Task: estimate the DFT (PBEsol) result for paraelectric lithium tantalate (-0.75% uniaxial deformation along [1-100]).
Answer: E_strain 0.439 meV/atom and σ (uniaxial, tension positive) -1.817 GPa

Q: What does DFT (PBEsol) give for PbSi3Ge4 (P3m1) (-3% biaxial strain in the (0001) plane) (remark: doubtful)?
A: The E_strain is 19.30 meV/atom.

Q: What does PET-MAD-S 1.6 (machine-learned potential) give for AgCu4As3S4 (Pm, monoclinic) ((001) biaxial strain, ε∥ = +1.5%, ε⊥ = 0)?
A: The E_strain is 4.022 meV/atom and the average in-plane normal stress (+ tensile, − compressive) is 2.152 GPa.

Task: estimate the PET-OMat-S (machine-learned potential) result for ordered Hf0.25Zr0.75O2 (Pmm2, orthorhombic) ((100) biaxial strain, ε∥ = +2%, ε⊥ = 0).
Answer: E_strain 9.503 meV/atom and average in-plane normal stress (+ tensile, − compressive) 6.181 GPa